ScV5 in Cmmm / PET-OMAD-S (machine-learned potential) / min. optical phonon freq. at Γ (imag. as negative): 122.4 cm^-1
Rh3As2 in P-3m1 / DFT-r2SCAN (remark: doubtful: the cell is unstable against strain in DFT) / c11: 159.4 GPa / c12: 268.3 GPa / c13: 139.2 GPa / c33: 192.8 GPa / c44: -67.45 GPa
Ca4GeS5 in I4 / PET-OMAD-S (machine-learned potential) / formation enthalpy: -1.8 eV/atom
Zn6AuPdIr4 in I4/mmm, uniaxial ε_[001] = +2%, ε_⊥ = 0 / DFT-PBEsol / min. optical phonon freq. at Γ (imag. as negative): 59.40 cm^-1
YGeNO2 in Imma / DFT-r2SCAN / electron effective mass m*: 0.70 mₑ
calcium indate in Fd-3m / DFT-HSE06 (remark: doubtful) / directionally averaged hole effective mass (harmonic mean): 1.721 mₑ
Mg2Zn3O5 in I-4m2 / DFT-PBEsol / low-frequency dielectric constant: 8
SnZnAu2La in F222 / optB88-vdW / DOS within ~0.4 eV of E_F: 0.520 states/eV per atom
calcium fluoride in Fm-3m / DFT-HSE06 / theoretical direct band gap: 9.652 eV [measured: smallest direct gap = 11.7 eV (fluorite, single crystal, Γ15-Γ1 interband transition, above exciton peak, reflection spectra)]
NbBiBa2O6 in R-3 / MACE-MPA-0 (machine-learned potential) / formation enthalpy: -2.6 eV/atom
L11 CuNi in R-3m / HISS (remark: doubtful) / mean atomic volume: 12 A^3/atom
ordered InP0.5As0.5 in P3m1 / HISS+SOC / theoretical bandgap: 1.0 eV